{"compound": "Ru(0001), with a full layer of H in fcc hollows", "system": "surface Ru atom (bonded to 4 H and 9 Ru; 0.1 Å above the adsorbate-free surface's top heavy atom) beside reacted Br2 (split into 2 × Br (on Ru)), coverage 0.99 per nm²", "method": "RPBE ΔSCF on r2SCAN+rVV10 geometries", "remark": "other products may be lower", "Ru 3d5/2 core-level binding energy relative to EF (calibrated against one experimental peak) [eV]": 279.97, "Ru 3d5/2 core-level shift with respect to the substrate line [eV]": -0.02}